rock-salt SrO in Fm-3m, at 12 GPa / PBE / B0 136 GPa; vs experiment: SrO (NaCl type, Fm-3m) at ambient pressure: bulk modulus 91 GPa (mean cation polyhedral modulus, equals crystal's by symmetry)
hexagonal tantalum diboride / PBE / D(E) averaged from about 0.2 eV below to about 0.2 eV above EF 0.355 states/eV per atom / mean Fermi velocity ⟨vF⟩ 8.455 10⁵ m/s